{"formula": "TaF5 + PH3 → Ta(PH2)F4 + HF TS (protolysis, gas phase)", "case": "singlet path", "xc": "ωB97X-D3(BJ)", "distance between the Ta and F atoms of the bond being broken [Å]": 2.19, "Mayer bond order of the breaking Ta–F bond": 0.42, "distance between the H and P atoms of the bond being broken [Å]": 1.74, "Mayer bond order of the breaking H–P bond": 0.46, "distance between the Ta and P atoms of the bond being made [Å]": 2.60, "Mayer bond index for the forming Ta-P bond": 0.79}